First-principles data

crystal; symmetry; functional; bulk modulus B0 [GPa]
NpP; Pm-3m; PET-OMat-S (machine-learned potential); 91